{"formula": "Ga₂O₃ in the amorphous phase", "case": "Ga atom (neighbours O at 1.90, 1.94, 1.95, 1.97 and 1.98 Å; nearest metal Ga at 2.76 Å; 4.47 Å from the defect) at an O vacancy (charge +1; the missing O was bonded to 3 Ga; nearest metals Ga at 1.9 Å, Ga at 2.3 Å, Ga at 2.9 Å, Ga at 3.2 Å and Ga at 3.5 Å)", "xc": "r2SCAN meta-GGA", "remark": "a learned potential made the glass; this form is never the stable one in HSE06", "s-like net spin within the atom's PAW radius [electrons]": 0.001, "p spin population ρp inside the atom's PAW sphere [electrons]": -0.001, "d-projected spin population within the atomic PAW sphere [electrons]": 0.000}
{"formula": "bare copper(111)", "case": "reaction HfCp(NMe2)3 → Hf(C5H5)(NMe2)2* + NMe2* (HfCp(NMe2)3 = (cyclopentadienyl)tris(dimethylamido)hafnium) at a full inhibitor layer of acetic acid (bound by AcOH → C2H3O2* + ½ H2; 6.7 per nm²), less one molecule per cell,, 1.48 nm² periodic slab model", "xc": "optB88-vdW//r²SCAN+rVV10", "remark": "not checked against measurements; a surface atom is drawn up, over an unknown barrier; from a constrained structure, not a true saddle; the inhibitors move aside, over an unknown barrier", "TS energy relative to separated reactants [eV]": 0.25, "activation barrier from the adsorbed state [eV]": 1.12, "transition-state destabilization by the inhibitor (positive if raised), inhibited minus uninhibited surface at their respective best sites [eV]": 0.65}